DFT (LDA) run on aluminum monophosphide (AlP) [R3̄m], at 12 GPa finished: cell length a = 3.671 angstrom, length of lattice vector c = 18.92 angstrom, mass per unit volume = 2.615 g/cm3, average nearest-neighbor distance = 2.215 angstrom, avg. NN distance at the Al site (4 neighbors) = 2.328 angstrom; vs experimental value: AlP (cubic, F-43m) at ambient pressure: density 2.4 g/cm³ (300 K)
GLLB-SC run on ZnSiN2 [P3m1], -1.2% biaxial strain in the (0001) plane finished: theoretical band gap = 1.82 eV